tetragonal ordered Mg0.25Cd0.25Zn0.5Te [I-4, No. 82] | r2SCAN+rVV10 (remark: no self-trapped carrier was found) | hole self-trapping energy 0.00 eV
LaPd2Al10 [Fmmm] | r2SCAN meta-GGA | magnetic moment 0.00 μB/atom
tetragonal NbVO5 [P4/nmm, No. 129], v_V[0] center, V-rich | r2SCAN meta-GGA | formation energy 12.78 eV
rhombohedral ordered Ga0.5Al0.5Sb0.5As0.5 [R3m, No. 160] | r2SCAN+rVV10 | volume 25.8 Å³/atom
monoclinic Hf3Zr2N4 [C2/m, No. 12], ytterbium dissolved at low concentration | DFT (PBEsol) | heat of solution of Yb -0.08 eV | heat of solution of Yb at saturation -0.07 eV | change of volume by one atom of Yb 3.1 Å³
orthorhombic K2CuVSe4 [Fddd, No. 70], (013)-oriented surface | r2SCAN meta-GGA | surface energy 0.20 J/m2
B2Te3 [Cc], no spin | r2SCAN+rVV10 | volume 22.2 Å³/atom
Zr36Ge17SbN18 [P-6m2] | r2SCAN meta-GGA | formation energy -1.27 eV/atom
orthorhombic CrSn8Ge7F48 [Fmmm, No. 69] | r2SCAN0 | volume 17.8 Å³/atom
hexagonal BaTaS3 [P63/mmc, No. 194] | r2SCAN+rVV10 | bulk modulus 59 GPa
LuScO2I2 [C2/m] | r2SCAN+rVV10 | volume 23.6 Å³/atom
tetragonal ordered Mg0.25Cd0.75Se [I-42m, No. 121] | r2SCAN+rVV10 | shear modulus 15 GPa | Young's modulus 41 GPa
rhombohedral Y2Mn5Co12 [R-3m, No. 166] | r2SCAN meta-GGA | largest atomic moment 3.53 μB | magnetisation 1.64 T | size of the spin polarisation at Fermi level 31 % | lead of parallel spins over the best other order 34 meV per magnetic atom
tetragonal Y7V8SbO32 [I-4, No. 82] | r2SCANh | volume 11.7 Å³/atom
triclinic Ag8Hg3Sn4ReSe16 [P1, No. 1] | r2SCAN+rVV10 | formation energy -0.18 eV/atom
monoclinic Y5Re2O12 [C2/m, No. 12] | a learned potential, on slabs that it relaxed and DFT didn't | mean surface energy of the equilibrium shape, from slabs that a learned potential relaxed and DFT didn't 1.403 J/m² | share of the equilibrium shape on its main form of face, from slabs that a learned potential relaxed and DFT didn't 47 % | flatness of the equilibrium shape, from slabs that a learned potential relaxed and DFT didn't 1.17 | elongation of the equilibrium shape, from slabs that a learned potential relaxed and DFT didn't 1.2 | sphericity of the equilibrium shape, from slabs that a learned potential relaxed and DFT didn't 0.90